- HfZr2N3 (space group I4/mmm): r2SCAN+rVV10 modulus of rigidity (G) 163 GPa, E 407 GPa
- BeSi2C3 (space group P6_3/mmc): r2SCAN meta-GGA modulus of rigidity (G) 200 GPa, E 465 GPa
- Be4Te3Se (space group I-42m): r2SCAN+rVV10 modulus of rigidity (G) 46 GPa, E 112 GPa
- Sc15Ru8IrPt7Si (space group Cm): DFT (PBEsol) modulus of rigidity (G) 69 GPa, E 183 GPa
- pyrite-type platinum diphosphide (space group Pa-3): r2SCAN meta-GGA modulus of rigidity (G) 133 GPa, E 324 GPa
- LuRhO3 (lutetium rhodium oxide) (space group R3c): r2SCAN meta-GGA modulus of rigidity (G) 57 GPa, E 155 GPa
- NaBe6Sc4Si12O36 (space group P6/m): r2SCAN meta-GGA modulus of rigidity (G) 70 GPa, E 185 GPa
- Be2Ga2Al4O11 (beryllium gallium aluminum oxide) (space group C2/c): r2SCAN meta-GGA modulus of rigidity (G) 123 GPa, E 306 GPa
- anatase-type zirconium dioxide: DFT (PBEsol) modulus of rigidity (G) 37 GPa, E 103 GPa; vs experiment: ZrO2 (baddeleyite, P21/c): shear modulus 97 GPa; ZrO2 (phase not stated): Young's modulus 190 GPa (298 K)
- LiInSeS (space group C2/m): r2SCAN+rVV10 modulus of rigidity (G) 14 GPa, E 36 GPa
- BaAlON (space group Cmce): r2SCAN+rVV10 modulus of rigidity (G) 34 GPa, E 90 GPa
- Sc6SeS5 (space group C2/m): r2SCAN meta-GGA modulus of rigidity (G) 57 GPa, E 143 GPa